Computed values

Crystal; System; Functional; Remark; Transition-state destabilization relative to the clean surface, both energies referenced to the gas (positive = less stable) [eV]
I transfer to the surface (MoI4* → MoI3* + I*) on the Si-terminated Mo3Si(110) slab with a preadsorbed Cl layer of 7.4 atoms nm⁻²; slab cell with a surface area of 1.35 nm²; r²SCAN+rVV10//rev-vdW-DF2; "the same calculation in rev-vdW-DF2 missed its lab check on clean surfaces' barriers; the layer rearranges into a higher form than its reference, and a lower one may exist; it binds differently on the clean surface"; 2.69
reaction Ru(C6H6)(chd)* → Ru(chd)* + C6H6* on Al-terminated RuAl(100) precovered with 22.3 Ru per nm²; 1.61 nm² cell, chd: 1,3-cyclohexadiene; RPBE//rev-vdW-DF2; "the saddle has no imaginary mode on a rigid slab; the program warned about an electronic state; the search may have missed a lower arrangement of the layer; an earlier saddle may be higher; it binds differently on the clean surface; the clean surface's value is doubtful"; -5.66
oxygen-assisted abstraction Mo(CO)6* + O* → Mo(CO)5* + CO2* on Mo(321) precovered with 10.8 O per nm²; slab cell with a surface area of 1.67 nm²; r²SCAN+rVV10//rev-vdW-DF2; "the same calculation in rev-vdW-DF2 missed its lab check on clean surfaces' barriers; the barrier may be too high, as the path starts above the reactants' lowest state; it binds differently on the clean surface; the clean surface's cell may differ in width"; 7.08
reaction Ru(cymene)(tmm)* → Ru(cyclo[C(C(CH3)2)CHCHC(CH3)CHCH])(tmm)* + H* on Ru(0001) precovered with 10.1 H per nm²; 1.59 nm² cell, cymene: p-cymene, tmm: trimethylenemethane; RPBE//rev-vdW-DF2; the search may have missed a lower arrangement of the layer; 0.50
Co(CH2CHCH2)(CO)3* ⟶ Co(CO)3* + CH2CHCH2* on Co/Si-terminated CoSi(100) with an I areal density of 5.1 atoms per nm²; slab cell with a surface area of 1.56 nm²; r²SCAN+rVV10//rev-vdW-DF2; "the same calculation in rev-vdW-DF2 missed its lab check on clean surfaces' barriers; the slab's lower magnetic state isn't used; it binds differently on the clean surface"; 1.39
the reaction Al(C2H5)3* → Al(C2H5)2* + C2H5* on Al-terminated θ-CuAl2(001) precovered with 2.2 hfac per nm²; 1.83 nm² cell, hfac: hexafluoroacetylacetonate; optB88-vdW//rev-vdW-DF2; "the same calculation in rev-vdW-DF2 missed its lab check on clean surfaces' barriers; the barrier may be too high, as the path starts above the reactants' lowest state; the surface itself rearranges; counts from the reactant's rearranged layer; the top may be too high, as its layer is in a higher form than the reactant's; the search may have missed a lower arrangement of the layer; only an estimate, as no saddle converged; it binds differently on the clean surface; the clean surface's cell may differ in width"; 0.50
the reaction CH3* → CH2* + H* on Si-terminated tetragonal MoSi2(112) precovered with 6.5 CH3 per nm²; 1.24 nm² cell; RPBE//rev-vdW-DF2; "the layer has a lower arrangement that the search missed; the surface itself rearranges; the layer rearranges into a higher form than its reference, and a lower one may exist; may include a further rebuilding of the surface"; 0.76
N2H4(ad) → NH2NH(ad) + H(ad) on Cp/Rh(111) (Cp precoverage 1.3 × 10¹⁴ cm⁻²); slab cell with a surface area of 1.57 nm²; RPBE//rev-vdW-DF2; the clean surface's cell may differ in width; 0.18
SiH3CH3* → SiH2CH3* + H* on Cl-precovered Ni/Si-terminated NiSi(111) (6.9 Cl/nm²); slab cell with a surface area of 1.16 nm²; rev-vdW-DF2; "this method missed its lab check on clean surfaces' barriers; the saddle has no imaginary mode on a rigid slab; the surface itself rearranges; it binds differently on the clean surface"; 0.14
Si3H8* → SiH3SiH2* + SiH3* step on a mixed Ru/Si-terminated CsCl-type RuSi(110) slab carrying 14.4 extra Si atoms per nm²; slab cell with a surface area of 0.97 nm²; r²SCAN+rVV10//rev-vdW-DF2; "the same calculation in rev-vdW-DF2 missed its lab check on clean surfaces' barriers; the clean surface was searched harder than the layer; it binds differently on the clean surface"; 3.48
the reaction H2O2* → 2 OH* on Ir(111) precovered with 1.9 (EtCp) per nm²; 1.61 nm² cell; r²SCAN+rVV10//rev-vdW-DF2; "the same calculation in rev-vdW-DF2 missed its lab check on clean surfaces' barriers; it binds differently on the clean surface; the clean surface's cell may differ in width"; -0.09
the reaction Ni(CH2CHCH2)2* → Ni(CH2CHCH2)(CH2CCH2)* + H* on Si-terminated NiSi2(111) precovered with 15.6 Ni per nm²; 1.15 nm² cell; rev-vdW-DF2; "this method missed its lab check on clean surfaces' barriers; it binds differently on the clean surface"; -0.07
the reaction SiH3N(CH3)2* → SiH2N(CH3)2* + H* on Si-terminated NbSi2(10-12) precovered with 13.7 Si per nm²; 1.53 nm² cell; optB88-vdW//rev-vdW-DF2; "the same calculation in rev-vdW-DF2 missed its lab check on clean surfaces' barriers; the layer has a lower arrangement that the search missed; the barrier may be too high, as the path starts above the reactants' lowest state; it binds differently on the clean surface"; 1.43
Al(CH3)2Cl* → Al(CH3)Cl* + CH3* on CO-precovered (6.6 nm⁻²) Al/Co-terminated CoAl(110); slab cell with a surface area of 0.91 nm²; rev-vdW-DF2; "this method missed its lab check on clean surfaces' barriers; the saddle has no imaginary mode on a rigid slab; the layer rearranges into a higher form than its reference, and a lower one may exist; it binds differently on the clean surface"; 0.58
SiCl4(ads) → SiCl3(ads) + Cl(ads) on Ni-terminated δ-Ni2Si(100) (axes b < a < c), Si-precovered at 15.3 nm⁻²; slab cell with a surface area of 1.05 nm²; r²SCAN+rVV10//rev-vdW-DF2; "the same calculation in rev-vdW-DF2 missed its lab check on clean surfaces' barriers; it binds differently on the clean surface; the clean surface's value is doubtful"; 1.06
the reaction AlCl3* → AlCl2* + Cl* on Al/Rh-terminated RhAl(110) precovered with 15.8 Rh per nm²; 1.01 nm² cell; r²SCAN+rVV10//rev-vdW-DF2; "the same calculation in rev-vdW-DF2 missed its lab check on clean surfaces' barriers; the clean surface's value is doubtful"; -0.54
Cl transfer to the surface (AlCl3* → AlCl2* + Cl*) on the Al-terminated Al3Ta(110) slab with a preadsorbed Br layer of 7.2 atoms nm⁻²; slab cell with a surface area of 1.4 nm²; rev-vdW-DF2; "this method missed its lab check on clean surfaces' barriers; the layer has a lower arrangement that the search missed; the surface itself rearranges; may include a further rebuilding of the surface; it binds differently on the clean surface"; 1.60
splitting of surface-bound AlCl3 into surface-bound AlCl2 and Cl on the Al/Ni-terminated (110) face of NiAl already carrying 8.5 CO adsorbates per square nanometer; slab cell with a surface area of 0.94 nm²; RPBE//rev-vdW-DF2; "the barrier may be too high, as the path starts above the reactants' lowest state; the saddle has no imaginary mode on a rigid slab; it binds differently on the clean surface"; 2.16
*Co(CO)3(NO) decomposition to *Co(CO)3 + *NO over the Si-terminated (111) facet of CoSi2 already covered by 5.4 I adatoms per nm²; slab cell with a surface area of 1.12 nm²; optB88-vdW//rev-vdW-DF2; "the same calculation in rev-vdW-DF2 missed its lab check on clean surfaces' barriers; the clean surface's value is doubtful; only an estimate, as no saddle converged"; 0.86
reaction Si3H8* → SiH3SiH2* + SiH3* on Si-terminated IrSi(011) (axes b < a < c) precovered with 4.4 PF3 per nm²; slab cell with a surface area of 1.57 nm²; r²SCAN+rVV10//rev-vdW-DF2; "the same calculation in rev-vdW-DF2 missed its lab check on clean surfaces' barriers; it binds differently on the clean surface; the clean surface's value is doubtful; further bonds break past the saddle"; 1.95
SiH2Cl2* dissociation into SiH2Cl* and Cl* on the Si-terminated (112) surface of tetragonal WSi2 with 12.9 preadsorbed O atoms per nm²; slab cell with a surface area of 1.24 nm²; RPBE//rev-vdW-DF2; "the barrier may be too high, as the path starts above the reactants' lowest state; the surface itself rearranges; the layer rearranges into a higher form than its reference, and a lower one may exist; may include a further rebuilding of the surface; it binds differently on the clean surface"; 2.27